DFT results

Q: What does MACE-MPA-0 (machine-learned potential) give for monoclinic LaYRu$_{4}$As$_{4}$ in C2/m?
A: The bulk modulus is 125 GPa.

Task: estimate the PET-OMat-S (machine-learned potential) result for rhombohedral Al$_{4}$Cr$_{3}$C$_{6}$ in R$\bar{3}$m.
Answer: bulk modulus 179 GPa

Q: What does PBEsol give for trigonal Mg$_{2}$CdZnSe$_{4}$ in P3m1?
A: The bulk modulus is 52 GPa.

Q: What does PET-MAD-S 1.6 (machine-learned potential) give for CdS2 in Pa-3 (on the lattice of ZnS2)?
A: The bulk modulus is 149 GPa.

Q: What does SevenNet-l3i5 (machine-learned potential) give for trigonal ZrWN$_{2}$ in P$\bar{3}$m1?
A: The bulk modulus is 326 GPa.

Q: What does PET-MAD-S 1.6 (machine-learned potential) give for tetragonal GeSn$_{2}$N$_{4}$ in I$\bar{4}$2d?
A: The bulk modulus is 111 GPa.

Task: estimate the PET-OMAD-S (machine-learned potential) result for Cu6AlPb in Pmm2.
Answer: bulk modulus 111 GPa

Task: estimate the PBEsol result for hexagonal silver monohydride in P6$_{3}$mc.
Answer: bulk modulus 95 GPa

Q: What does SevenNet-0+D3(BJ) (machine-learned potential) give for ZnSc2S2Se2 in Cmm2?
A: The bulk modulus is 38 GPa.

Q: What does SevenNet-l3i5+D3(BJ) (machine-learned potential) give for hexagonal In$_{2}$GaAlO$_{6}$ in P$\bar{6}$m2?
A: The bulk modulus is 178 GPa.

Task: estimate the PET-OMat-S+D3(BJ) (machine-learned potential) result for monoclinic In$_{3}$Sb$_{3}$SeTe$_{8}$ in Cm.
Answer: bulk modulus 37 GPa

Task: estimate the PBE result for TaTi3 in Fm-3m.
Answer: bulk modulus 124 GPa

Task: estimate the LDA result for tetragonal ScSi$_{2}$TaO$_{8}$ in I$\bar{4}$m2.
Answer: bulk modulus 247 GPa

Task: estimate the PBE result for ScYN2 in P4/mmm.
Answer: bulk modulus 174 GPa

Task: estimate the PET-OMAD-S+D3(BJ) (machine-learned potential) result for orthorhombic RbBaI$_{3}$ in Pnma.
Answer: bulk modulus 15 GPa

Q: What does PBEsol give for trigonal B$_{2}$AlAsSb$_{2}$ in P3m1?
A: The bulk modulus is 89 GPa.

Q: What does SevenNet-0 (machine-learned potential) give for tetragonal Pb$_{2}$AlNbO$_{6}$ in P4/mmm?
A: The bulk modulus is 169 GPa.

Q: What does PBE give for Ga4PAs3 in Pmm2?
A: The bulk modulus is 67 GPa.

Q: What does PET-MAD-S 1.6+D3(BJ) (machine-learned potential) give for Ga2TeSe in P3m1?
A: The bulk modulus is 29 GPa.

Q: What does SevenNet-l3i5+D3(BJ) (machine-learned potential) give for Sc5YN6 in P2/m?
A: The bulk modulus is 198 GPa.

Q: What does PET-MAD-S 1.6+D3(BJ) (machine-learned potential) give for hexagonal Y$_{4}$As$_{2}$Se$_{3}$ in P$\bar{6}$m2?
A: The bulk modulus is 64 GPa.

Q: What does PBEsol give for AlSb in F-43m?
A: The bulk modulus is 54 GPa.
In experiments on it, the bulk modulus is 58 GPa (zincblende).

Task: estimate the PET-OMat-S (machine-learned potential) result for MnSnO3 in R3c.
Answer: bulk modulus 152 GPa
In experiments on MnSnO3 (perovskite, Pnma), the bulk modulus is 196 GPa (high-pressure phase, extrapolated to zero pressure, diamond-anvil powder XRD).

Task: estimate the revPBE result for 2H-carborundum (started as wurtzite).
Answer: bulk modulus 212 GPa
As measured, SiC (cubic, F-43m) has a bulk modulus of 225 GPa.

Q: What does PBEsol give for Au2O in Pn-3m?
A: The bulk modulus is 119 GPa.

Q: What does SevenNet-0 (machine-learned potential) give for Sr2HfTiO6 in Amm2?
A: The bulk modulus is 131 GPa.

Task: estimate the revTPSS result for fcc gold.
Answer: bulk modulus 179 GPa
In the lab, it shows a bulk modulus of 173.2 GPa (300 K).

Q: What does PBEsol give for rhombohedral ordered Ga$_{0.5}$Al$_{0.5}$P in R3m?
A: The bulk modulus is 86 GPa.

Q: What does PBEsol give for NaCl-type scandium monoantimonide?
A: The bulk modulus is 72 GPa.
In the lab, it shows a bulk modulus of 58 GPa.

Task: estimate the EAM (force field) result for trigonal AlNiCu in P3m1 (remark: doubtful: it relaxed to a cell whose proportions differ from the given one's by over 8%).
Answer: bulk modulus 67 GPa

Q: What does MACE-MPA-0+D3(BJ) (machine-learned potential) give for hexagonal Cs$_{3}$AgO in P6$_{3}$/mmc?
A: The bulk modulus is 12 GPa.

Task: estimate the PBE result for trigonal Pb$_{4}$CdSnTe$_{6}$ in P$\bar{3}$m1.
Answer: bulk modulus 40 GPa